DFT results

r²SCAN on HSE06 geometries gives Ca(In) in bixbyite diindium trioxide (charge 0, spin 1/2, on the In site with 6 O at a mean 2.18 Å, about C1 symmetry, nucleus: In with 6 O at 2.13 to 2.29 Å, 4.83 Å from the atom with the most spin) (remark: a lower, rearranged state exists) a ¹¹⁵In nuclear quadrupole coupling constant of -93.9 MHz and a local spin population from Voronoi analysis of 0.000 electrons.